[G0W0@r²SCAN] B3 Cd4 Lu1 O10 [Cm], on the r2SCAN structure: calculated E_g^dir = 4.46 eV
[DFT-LDA] Ba1 Gd2 O5 Zn1 [Pnma]: calculated E_g^dir = 2.71 eV